RuC4O4 in Ibam, point defect B_{C}
functional: the study of a defect (r²SCAN+rVV10, against HSE06's band edges, with one trapped carrier's self-interaction removed)
mid-gap defect formation energy in the most favourable chemical-potential limit: 1.99 eV

Cd2Hg2MgTe5 in I-4m2, point defect Na_{i}
functional: the study of a defect (r²SCAN+rVV10, against HSE06's band edges)
mid-gap defect formation energy in the most favourable chemical-potential limit: 0.11 eV
interstitial formation energy at mid-gap (elemental reference): -1.44 eV

24R-SiC, point defect Hg_{Si}
functional: the study of a defect (r²SCAN, against HSE06's band edges)
mid-gap defect formation energy in the most favourable chemical-potential limit: 6.43 eV

SnBi12O20 in I23, point defect Cr_{Bi}
functional: the study of a defect (r²SCAN, against HSE06's band edges)
mid-gap defect formation energy in the most favourable chemical-potential limit: 1.65 eV
defect formation energy at mid-gap on the lowest-energy site under the most favorable growth conditions: 1.65 eV